Calculated properties

* Mo(NMe2)4 adsorbed on Ru(0001), with a quarter layer of O in hcp hollows (2×2), undissociated, 0.99 molecules/nm²: r2SCAN+rVV10 (remark: partly dissociated, with a bond stretched by over 18%) shortest bond length between an Mo atom of the adsorbate and an Ru atom of the surface 2.48 Å, shortest bond length between an N atom of the adsorbate and an Ru atom of the surface 2.24 Å, shortest bond length between an Mo atom of the adsorbate and an O atom of the surface 2.15 Å, largest Mo-N bond length change, adsorbed minus free molecule 0.405 Å, largest C-N bond length change, adsorbed minus free molecule 0.023 Å, largest C-H bond length change, adsorbed minus free molecule -0.016 Å